First-principles data

formula  case  method  remark  (+2/+1) charge transition level above the VBM of amorphous ZrO2 [eV]  (+1/0) charge transition level above the VBM of amorphous ZrO2 [eV]
O vacancy with added NH near the a-ZrO2/a-Al2O3 interface  d_int = 0.1 Å (in a-Al2O3, from interface #1)  HISS  one site in one model; a metastable level in HSE06; the same calculation in HSE06 missed its lab check  2.68  1.56